{"compound": "RhPd4Ag", "space_group": "Fddd", "method": "hybrid DFT (HSE06)", "calculated VBM–CBM gap [eV]": 0.0}
{"compound": "MgS2O6F2", "space_group": "P-3", "method": "hybrid DFT (HSE06)", "calculated VBM–CBM gap [eV]": 8.4}
{"compound": "Rb2Cu2Cl5", "space_group": "Ima2", "method": "hybrid DFT (HSE06)", "calculated VBM–CBM gap [eV]": 0.0}
{"compound": "C16H13FO2S", "space_group": "P-1", "method": "hybrid DFT (HSE06)", "calculated VBM–CBM gap [eV]": 3.5}
{"compound": "Ba3SrSi2", "space_group": "Pmc21", "method": "hybrid DFT (HSE06)", "calculated VBM–CBM gap [eV]": 0.6}
{"compound": "BaNdMn2O5", "space_group": "P4/mmm", "method": "hybrid DFT (HSE06)", "remark": "4f levels left out", "calculated VBM–CBM gap [eV]": 0.0}
{"compound": "Tl2GeTe3O12", "space_group": "R-3m", "method": "DFT (r2SCAN)", "calculated VBM–CBM gap [eV]": 1.8}
{"compound": "NiPt8Au2", "space_group": "C2/m", "method": "hybrid DFT (HSE06)", "calculated VBM–CBM gap [eV]": 0.0}
{"compound": "Tl3ScPu2Se6", "space_group": "C2/m", "method": "hybrid DFT (HSE06)", "calculated VBM–CBM gap [eV]": 1.9}
{"compound": "Rb2MnIr3O12", "space_group": "R-3m", "method": "hybrid DFT (HSE06)", "calculated VBM–CBM gap [eV]": 0.3}
{"compound": "K3La2CeSe6", "space_group": "C2/m", "method": "hybrid DFT (HSE06)", "calculated VBM–CBM gap [eV]": 3.0}
{"compound": "CaPbMnBr6", "space_group": "P-31c", "method": "hybrid DFT (HSE06)", "calculated VBM–CBM gap [eV]": 4.1}
{"compound": "Ca3Y3MnSe8", "space_group": "R-3m", "method": "hybrid DFT (HSE06)", "calculated VBM–CBM gap [eV]": 0.0}
{"compound": "Cs2PuCl4F2", "space_group": "C2/m", "method": "hybrid DFT (HSE06)", "calculated VBM–CBM gap [eV]": 3.1}
{"compound": "Na2Mn(CO3)(PO4)", "space_group": "P2_1/m", "method": "r2SCAN+U", "calculated VBM–CBM gap [eV]": 1.0}
{"compound": "Ti6Nb2V", "space_group": "C2/m", "method": "DFT (r2SCAN)", "calculated VBM–CBM gap [eV]": 0.0}
{"compound": "Tl3(HSeO4)(SeO4)", "space_group": "Cm", "method": "hybrid DFT (HSE06)", "calculated VBM–CBM gap [eV]": 4.9}
{"compound": "MnAl2I2Cl6", "space_group": "C2/m", "method": "hybrid DFT (HSE06)", "calculated VBM–CBM gap [eV]": 4.7}
{"compound": "Ba4Sb2SiS11", "space_group": "Cmc2_1", "method": "hybrid DFT (HSE06)", "calculated VBM–CBM gap [eV]": 2.5}
{"compound": "Y2Bi2O", "space_group": "C2/m", "method": "hybrid DFT (HSE06)", "calculated VBM–CBM gap [eV]": 0.0}
{"compound": "CaMg2Zn9", "space_group": "R-3m", "method": "DFT (r2SCAN)", "calculated VBM–CBM gap [eV]": 0.0}
{"compound": "NaSr2PuO6", "space_group": "P21/c", "method": "hybrid DFT (HSE06)", "calculated VBM–CBM gap [eV]": 3.4}
{"compound": "PdTi2S4", "space_group": "C2/m", "method": "hybrid DFT (HSE06)", "calculated VBM–CBM gap [eV]": 0.0}
{"compound": "KSmHP3O10", "space_group": "P-1", "method": "hybrid DFT (HSE06)", "remark": "4f levels left out", "calculated VBM–CBM gap [eV]": 7.4}